Ag₂HgSnTe₂S₂ (C2); HSE06 + SOC; Seebeck coefficient S of the undoped material at 300 K along the principal axis of lowest conductivity: -761 μV/K; Seebeck coefficient S of the undoped material at 600 K along the principal axis of lowest conductivity: -368 μV/K; Seebeck coefficient S of the undoped material at 900 K along the principal axis of lowest conductivity: -241 μV/K
beta-TeI (C2/m); r²SCAN+rVV10; specific heat at constant volume at 298 K: 0.193 J/g·K